LAK on r2SCAN geometries predicts that a Ga atom (bonded to 4 O at 1.82 to 1.92 Å) (the higher in coupling of 2 such) in a-Ga-Zn-O (cation ratio Ga:Zn = 1:2) (defect-free quenched configuration #6) (remark: such values missed their lab check; a learned potential made the glass) has a quadrupole coupling C_Q of ⁷¹Ga of 14.9 MHz. r²SCAN predicts that an O atom (bonded to 3 In and 1 Ga; 3.73 Å from the defect) at interstitial H (charge +1; as a hydroxyl; nearest metals In at 2.5 Å, In at 2.7 Å, Ga at 2.7 Å, In at 2.7 Å and In at 2.9 Å) in amorphous In-Ga oxide (In:Ga = 2:1) (remark: not checked against measurements; a learned potential made the glass; without the cell's charged background, about 0.2 eV higher per unit of positive charge; with the core hole its sign may differ) has an initial-state O 1s binding-energy shift (relative to its element's mean in the defect-free film) of 0.29 eV and an initial-state O 1s binding-energy shift (relative to the same atom without the defect) of 0.08 eV. RPBE//r2SCAN+rVV10 predicts that the etch step (*N)2(*NH)SiH + HF(g) → (*N)2(*NH)SiF + H2(g) (HF replacing H) on β-Si3N4(0001) with 6.0 NH2 and 6.0 NH per nm² (1.50 nm² cell) (remark: r2SCAN+rVV10 missed its lab check on barriers) has an activation barrier (from the adsorbed state) of 1.75 eV. PBEsol on r2SCAN+rVV10 geometries gives a ferroelectric o-phase (Pca21) ZrO₂ (111) layer between two grounded Co (0001) contacts (monodomain layer 6 cation planes thick, abrupt junctions, hcp Co strained to be commensurate with it, P taken as the difference from cubic fluorite) (remark: the same calculation in HSE06 missed its lab check; an electrode reconstructed) an electron barrier (interface that the polarization points away from) of 1.21 eV, an electron barrier (interface that the polarization points toward) of 1.23 eV, a hole barrier (interface that the polarization points away from) of 2.59 eV and a hole barrier (interface that the polarization points toward) of 2.57 eV. optB88-vdW//rev-vdW-DF2 predicts that CHOH* on CO-precovered Mo(110), 10.7 CO nm⁻² (periodic surface cell of 1.12 square nanometres) (remark: the same calculation in rev-vdW-DF2 missed its lab check on clean surfaces; an adsorbed state may be short-lived) has a change in adsorption energy from the clean surface (positive if weaker) of 0.86 eV. rev-vdW-DF2 predicts that SiHCl₂ on NbSi₂(101̄2) with Si termination and an Cl precoverage of 9.1 per nm² (periodic surface cell of 1.53 square nanometres) (remark: the surface itself rearranges; the layer rearranges into a higher form than its reference, and a lower one may exist; the layer has a lower arrangement that the search missed; the search may have missed a lower arrangement of the layer; may include a further rebuilding of the surface) has a shortest bond from adsorbate Si to surface Si of 2.43 Å, a longest Cl-Si bond length within the adsorbate of 2.08 Å and a Si-H bond length within the adsorbate of 1.49 Å. r²SCAN gives Mg on Ga's site next to S on As's site in zinc-blende GaAs (F-43m) (charge 0, C3v symmetry, atom: the defect's Mg, with 1 S and 3 As as neighbours) a single-atom (Einstein) wavenumber (stiffest axis, with all other atoms held) of 289 cm-1, a single-atom (Einstein) wavenumber (middle axis, with all other atoms held) of 289 cm-1 and a single-atom (Einstein) wavenumber (softest axis, with all other atoms held) of 274 cm-1. PBEsol on r2SCAN+rVV10 geometries gives a (001)-oriented polar orthorhombic Hf₀.₅Zr₀.₅O₂ film (space group Pca2_1) between two short-circuited RuAl(110) electrodes (8 cation planes thick, ordered alloy, CsCl-type RuAl strained to fit the film, abrupt single-domain model, polarization counted from cubic fluorite, with 1/2 O removed for each outermost cation at its top interface, polarized away from the top interface) (remark: not checked against measurements; includes any change in the interface's reconstruction) an energy change from the stoichiometric interface (relative to O2 at 0 K, uncorrected) of 3.61 eV per O removed. r2SCAN+rVV10 predicts that the ligand transfer Cl* + HI → I* + HCl, which hands I to a top Hf atom (originally bonded to 4 O and 3 Cl) on surface-chlorinated monoclinic HfO₂(1̄11) (Cl coverage: 9.2 atoms/nm²) (in-plane supercell area: 1.31 nm2) (remark: this method missed its lab check on barriers; a far lower form of the product probably exists; a lower path may exist; includes the strain of a crowded layer; the saddle may be that of another motion) has a reverse barrier (from the adsorbed products) of 0.32 eV. r²SCAN predicts that an O vacancy near the interface of amorphous Al2O3 on ZnO(11-20) (5.3 Å into the amorphous Al2O3 from interface 2, at a site bonded to 3 Al) (remark: one site in one model; a nearby site is lower; a lower state of another sort isn't counted; not converged with the cell's size; a lower structure may be missing; the same calculation in HSE06 missed its lab check) has an effective correlation energy U (charge +1) of -1.79 eV. optB86b-vdW on r2SCAN geometries predicts that an interstitial cadmium atom (Cdᵢ) in ZrSi₂ (Cmcm, no. 63) (remark: not checked against measurements; it pushes an atom of Si off its site) has a solution energy (against bulk Cd) of 3.83 eV. PBEsol predicts that P diffusion along the Σ7 (321)[-111] symmetric tilt grain boundary in fcc Ir (remark: the same calculation in r2SCAN missed its lab check) has an energy of the substitutional P above the most stable state of P there of 0.00 eV, an energy of the pair of substitutional P and a vacancy on Ir sites above the most stable state of P there of 1.06 eV and an energy of the P interstitial or interstitialcy above the most stable state of P there of 0.05 eV. r2SCAN on r2SCAN+rVV10 geometries gives a free-standing (001) film of 6 cation layers cut from monoclinic (P21/c) Hf0.5Zr0.5O2 (Hf and Zr in alternate planes, 2×1 cell, bare, doped with 1 Ge for Hf per 53 Å² cell, dopants in the middle layers) (remark: not checked against measurements) a solution energy (taking up rutile GeO2 and giving off monoclinic HfO2) of 0.599 eV per Ge. r2SCAN+rVV10 gives a shorted metal-ferroelectric-metal structure of Pca2_1 Hf₀.₅Zr₀.₅O₂(001) with O-terminated IrO₂(100) as top and bottom electrodes (8 cation planes thick, ordered alloy, rutile IrO2 strained to fit the film, abrupt single-domain model, polarization counted from cubic fluorite, with 1/2 O added and 1/2 H added for each outermost cation at its top interface, polarized away from the top interface, planes counted from the interface that the polarization points away from) (remark: not checked against measurements) a mean cation Bader charge in cation plane 1 of 2.66 e, a mean cation Bader charge in cation plane 2 of 2.67 e, a mean cation Bader charge in cation plane 3 of 2.67 e, a mean cation Bader charge in cation plane 4 of 2.67 e, a mean cation Bader charge in cation plane 5 of 2.67 e and a mean cation Bader charge in cation plane 6 of 2.67 e. r2SCAN+rVV10 predicts that diamond(100)-(2×1), with one H on each dimer atom, after adsorbing 4.0 HCl per nm² (1.01 nm² cell) (remark: a rebuilt layer, which a real surface needn't reach; from a provisional projection) has a mean ICOHP of the intact back bonds to C before the modification (surface C bonded to 1 H of the added atoms) of -10.65 eV and a mean ICOHP of the intact back bonds to C after the modification (surface C bonded to 1 H of the added atoms) of -10.71 eV. r²SCAN gives a Zn atom (bonded to 3 O and 1 H; to 4 O without the defect; 1.73 Å from the defect) at an O vacancy holding two H (charge 0; as two H on metals; the missing O was bonded to 2 Ga and 1 Zn; nearest metals Ga at 1.7 Å, Ga at 1.9 Å, Zn at 2.0 Å, Ga at 3.0 Å and Ga at 3.2 Å) in a-Ga-Zn-O (cation ratio Ga:Zn = 5:1) (remark: not checked against measurements; a learned potential made the glass; with the core hole its sign may differ) an initial-state Zn 1s binding-energy shift (relative to its element's mean in the defect-free film) of -0.12 eV and an initial-state Zn 1s binding-energy shift (relative to the same atom without the defect) of 0.28 eV. LAK on r2SCAN geometries predicts that a hydroxyl's O at interstitial H (charge +1) in amorphous phase of In-Ga-Zn-O with 5:1:6 cation stoichiometry (remark: such values missed their lab check; a learned potential made the glass; some sites aren't minima in HSE06; some sites include a lasting rearrangement of the glass) has a size of the quadrupole coupling C_Q of ¹⁷O (mean over 30 sites) of 5.59 MHz, a size of the quadrupole coupling C_Q of ¹⁷O (lowest of 30 sites) of 3.61 MHz, a size of the quadrupole coupling C_Q of ¹⁷O (highest of 30 sites) of 7.37 MHz, a scatter (1σ) of the size of the quadrupole coupling C_Q of ¹⁷O (over 30 sites) of 1.16 MHz, a size of the quadrupole coupling C_Q of ¹⁷O (mean over the 11 sites where it's bonded to 2 In and 1 Zn) of 5.60 MHz and a size of the quadrupole coupling C_Q of ¹⁷O (mean over the 7 sites where it's bonded to 3 In) of 5.84 MHz. PBEsol ΔSCF on r2SCAN+rVV10 geometries predicts that a Br atom (bonded to Ti, and to Ti of the surface; Br-Ti 2.87 Å, Br-surface Ti 2.71 Å; one of 2 alike) of intact adsorbed TiBr4 on bare TiSi₂ (001) substrate (C54 phase) (adsorbate coverage of 0.64 per nm²) (remark: not checked against measurements; the thin slab distorts; the surface is metastable, as it has a lower form; partly dissociated, with a bond stretched by over 18%) has a core-level Br 3d5/2 binding-energy shift (relative to Br bonded to Ti in gaseous TiBr4, after adding the adsorbate-free surface's work function) of -3.17 eV. r2SCAN+rVV10//rev-vdW-DF2 gives Si₂Cl₆* → 2 SiCl₃* on F-precovered, Si-terminated TaSi₂(101̄2) (15.7 F nm⁻²) (periodic surface cell of 1.53 square nanometres) (remark: the same calculation in rev-vdW-DF2 missed its lab check on clean surfaces' barriers; the surface itself rearranges; the layer rearranges into a lower form than its reference; the layer has a lower arrangement that the search missed; the barrier may be far too high, as the path may not begin at the reactant's lowest pose; counts from the reactant's rearranged layer; the top may be too high, as its layer is in a higher form than the reactant's; the search may have missed a lower arrangement of the layer; may include a further rebuilding of the surface; further bonds break past the saddle) an activation barrier from the adsorbed reactant of 4.49 eV. HSE06 gives a complex of yttrium replacing hafnium and yttrium replacing hafnium (Y_Hf–Y_Hf) in hafnon (HfSiO₄) (charge 0, spin 1, about C2h symmetry, nucleus: O with 1 Si at 1.62 Å, 1 Hf at 2.10 Å and 1 Y at 2.33 Å, 2.88 Å from the atom with the most spin, mean of 4 alike) a principal ¹⁷O hyperfine value (smallest in size) of 0.51 MHz, a principal ¹⁷O hyperfine value (middle in size) of 0.69 MHz, a principal ¹⁷O hyperfine value (largest in size) of -4.44 MHz and a core-polarization part of the isotropic ¹⁷O hyperfine coupling of 1.33 MHz. HSE06 on r2SCAN+rVV10 geometries gives Ti-doped polar orthorhombic ZrO₂ (Pca2₁) with Ti on 12.5% of cation sites ((111) layer under equibiaxial strain of +2%, one Zr₂₈Ti₄O₆₄ special quasi-random cell, domain-wall-free switching through Pbcm with oxygen displaced across the cation layers) (remark: not checked against measurements; the polar phase is strongly distorted) a switching barrier of 181.1 meV per formula unit. RPBE+D4 gives Cl substituting for Mo at the coincidence interface of tetragonal MoSi₂(110) with bilayer graphene (solute coverage of one atom per 0.71 nm², surface unit cells matched 4:13, relative rotation 13.9°, 2.1% and 1.8% strain on graphene) (remark: not checked against measurements; an idealized interface, with no sites tried inside the graphene; the solute relaxes over 1 Å off that site) a segregation energy from a substitutional site in bulk MoSi2 (negative if bound) (most stable site) of -5.08 eV. DD-PBE0 on HSE06 geometries gives arsenic replacing germanium (As_Ge) in rutile GeO₂ (charge 0, spin 1/2, about D2h symmetry, nucleus: Ge with 6 O at 1.88 to 1.91 Å, 3.45 Å from the atom with the most spin, mean of 4 alike) (remark: this charge is never the stable one) a quadrupole coupling eQVzz/h of ⁷³Ge of 16.8 MHz and a net spin on the atom (in its Voronoi cell) of 0.005 electrons. transition-state theory on r2SCAN+rVV10 predicts that the etch step PF3(g) → F (on 1 Sn) + PF2 (on 1 O and 1 Sn) (PF3 breaking its P-F bond) on bare rutile SnO2(110) (1.29 nm² cell) (remark: not checked against measurements; sensitive to the slab's thickness) has a log10 of the rate of crossing the barrier in s⁻¹ (from the gas at 1 Torr, per free site, 600 °C) of 3.6, a log10 of the rate constant of crossing the barrier in s⁻¹ (from the adsorbed state, 25 °C) of 6.8, a log10 of the rate constant of crossing the barrier in s⁻¹ (from the adsorbed state, 250 °C) of 9.1 and a log10 of the rate constant of crossing the barrier in s⁻¹ (from the adsorbed state, 600 °C) of 10.4.